crystal  space group  system  theory  calculated minimum vertical band gap [eV]  expt.
AgCd2GaS4  Pmn21  -4.5% biaxial strain in the (001) plane  GGA-PBEsol  0.869  unstrained AgCd2GaS4 (orthorhombic, Pmn21): optical gap = 2.15 eV (300 K)